Computed values

Q: What does DFT-r2SCAN give for Ge (Fd-3m) substitutionally doped with 1.4×10²¹ cm⁻³ O (3.12 at.%) (periodic array of neutral dopants, at the undoped r2SCAN lattice, site symmetry mm2, no spin-orbit coupling, conduction band edge taken at L) (remark: not checked against measurements; the host is distorted throughout the cell; another form is close in energy, and other methods may prefer it; its carriers are neither clearly free nor bound)?
A: The doping-induced shift of the fourth-lowest level in the CB-edge splitting is 0.249 eV, the spectral weight of the fourth-lowest level into which the conduction band edge splits is 14 %, the shift on doping of the fifth-lowest level into which the conduction band edge splits is 0.400 eV and the spectral weight of the fifth-lowest level into which the conduction band edge splits is 15 %.

Q: What does LAK on r²SCAN geometries give for 4H-SiC (space group P6₃mc) in which Mn replaces 6.25% of the Si atoms (3.0×10²¹ cm⁻³) (ordered array of neutral impurities on quasi-cubic (k) sites, 4 nearest-neighbor C, pure host's r2SCAN lattice, local symmetry 3m, spin-orbit coupling neglected) (remark: not checked against measurements; another form is close in energy, and other methods may prefer it; the conduction band edge is ill-defined)?
A: The shift on doping of the fourth-lowest level into which the conduction band edge splits (minority spin) is 1.083 eV and the spectral weight of the fourth-lowest level into which the conduction band edge splits (minority spin) is 8 %.

Q: What does TASK on r²SCAN+rVV10 geometries give for hexagonal 2H-MoSe2 (P63/mmc) with Mo sites 4.17% occupied by Ru (6.7×10²⁰ dopants/cm³) (bulk van der Waals crystal, ordered neutral dopants, lattice fixed at undoped-host r2SCAN+rVV10 values, mm2 (C2v) site, without spin-orbit coupling) (remark: not checked against measurements; another form is close in energy, and other methods may prefer it)?
A: The doping-induced shift of the fourth-lowest level in the CB-edge splitting is 0.062 eV, the spectral weight of the fourth-lowest level into which the conduction band edge splits is 9 %, the shift on doping of the fifth-lowest level into which the conduction band edge splits is 0.202 eV and the spectral weight of the fifth-lowest level into which the conduction band edge splits is 9 %.

Q: What does LAK on r²SCAN geometries give for C-doped InAlP2 (P-4m2, 1.4×10²¹ cm⁻³, 12.5% of In sites substituted) (ordered alloy, neutral dopant supercell, cell not relaxed after doping (undoped r2SCAN lattice), m site, no spin-orbit) (remark: not checked against measurements; another form is close in energy, and other methods may prefer it)?
A: The shift on doping of the fourth-lowest level into which the conduction band edge splits (minority spin) is 0.741 eV, the spectral weight of the fourth-lowest level into which the conduction band edge splits (minority spin) is 11 %, the shift on doping of the fifth-lowest level into which the conduction band edge splits (minority spin) is 1.043 eV and the spectral weight of the fifth-lowest level into which the conduction band edge splits (minority spin) is 7 %.